Simulation summary

With RPBE, we obtain for Cu4SeS3 (P4mm, no. 99) (face: (0 0 1)) (remark: on (001)) a potential of zero charge (RPBE) of 0.92 V and an electrochemical double layer capacitance per unit area at the RPBE level of 13.8 μF/cm².

With r²SCAN, we obtain for ScHfCuAl3 (R-3m) a root-mean-square Fermi speed ⟨v_F²⟩^(1/2) of 3.71 10⁵ m/s, a Drude plasma frequency for E ∥ a of 3.54 eV, a plasma frequency along the b axis of 3.54 eV and an ω_p,c of 3.40 eV.